Calculated properties

When unstrained HfO2 (monoclinic, P21/c) is measured, the highest zone-centre phonon is 774 cm⁻¹ (highest Raman-active mode, Raman spectroscopy). o-hafnium oxide in No. 29 (+1.6% uniaxial strain along [100]) was studied in DFT (PBEsol) (remark: without LO-TO splitting), where its ω_max(Γ) equals 723 1/cm. monoclinic ordered Ta0.2Nb0.8P in No. 12 was studied in revPBE, where its electronic DOS in a window of about ±0.2 eV centered on the Fermi energy equals 0.596 states/eV per atom.